crystal & case & theory & remark & nuclear quadrupole interaction constant C_Q(¹¹⁵In) [MHz] & η (EFG) \\
\hline
reduced-density amorphous InGaZnO4 (ρ = 5.53 g cm⁻³) & In atom (neighbours O at 2.04, 2.09, 2.29 and 2.44 Å; H at 1.72 Å; nearest metal Zn at 3.12 Å; 1.72 Å from the defect) at an O vacancy holding two H (charge 0; as two H on metals; the missing O was bonded to 2 In and 1 Zn; nearest metals In at 2.0 Å, Zn at 2.1 Å, In at 2.1 Å, Zn at 3.6 Å and Zn at 3.6 Å) & DFT-r2SCAN & such values missed their lab check, which had only other elements; a learned potential made the glass & -491 & 0.54 \\